First-principles data

Sb substituting for P (site 1 of 7) in Ga7AlP7As (Cm) (1 in 14) was studied in DFT (PBEsol), where its energy of substitution equals 1.11 eV.

Within HSE06 hybrid DFT, ZrTi3Fe4H4 (Fmm2) is found to have a theoretical energy gap of 0.00 eV.

Within DFT-LDA, neutral N in an interstitial position (N_i) in LaScGa6 (P4/mmm) (32-atom supercell) is found to have a DOS within ~0.4 eV of E_F of 0.434 states/eV per atom.

Within DD-PBE0, K2TeBr4I2 (C2/m) is found to have a theoretical width of the largest electronic gap close to E_F of 3.085 eV and a theoretical energy gap between occupied and unoccupied states of 3.085 eV.

Within rVV10, P-site Sb (Sb_P) in filled skutterudite YRu4P12 (substitution level 1/24) (remark: doubtful: it includes the strain energy of another functional's geometry) is found to have an energy of substitution of 1.31 eV.

Sn-site Mo (Mo_Sn) in Ruddlesden-Popper Ba2SnO4 (substitution level 1/5) was studied in HSE06 hybrid DFT, where its theoretical width of the largest electronic gap close to E_F equals 2.082 eV, its theoretical energy gap between occupied and unoccupied states equals 1.792 eV, its net μ_spin per cell equals 2 Bohr magnetons and its maximum local spin moment equals 1.636 Bohr magnetons.

A (100)-oriented surface of Cr2MnZnF8 (C2/m) (film 10.2 angstroms in thickness) was studied in HSE06 hybrid DFT (remark: not the ground state), where its maximum local spin moment equals 4.408 Bohr magnetons.

Neutral antisite Ga on the Sb sublattice (Ga_Sb) (next to 2 Al and 2 Ga) in Ga5Al2As3Sb4 (Imm2) (28-atom supercell) was studied in DFT-LDA, where its theoretical energy gap between occupied and unoccupied states equals 0.000 eV.

Within r2SCAN+rVV10, S-site Bi (Bi_S) in SnS2 (C2/m) (substitution level 1/24) is found to have a net μ_spin per cell of 1 Bohr magnetons and a maximum local spin moment of 0.432 Bohr magnetons.

Within r2SCAN meta-GGA, AuCu2Sn3 (P-3m1) is found to have a lattice parameter a of 4.213 angstrom, a cell length c of 15.60 angstrom, a crystal density of 9.423 g/cc, a mean distance to the closest neighbouring atom of 2.643 angstrom and a minimum distance between any two atoms of 2.471 angstrom.

A neutral La vacancy in La2Rh4AgSb3 (P-4m2) (30-atom cell, from the pure elements) was studied in HSE06 hybrid DFT (remark: doubtful: it includes the strain energy of another functional's geometry), where its formation energy equals 4.85 eV.

Within optB88-vdW, Al2Ga2PAs2Sb (P1) is found to have a volume of 24.8 Å³ per atom.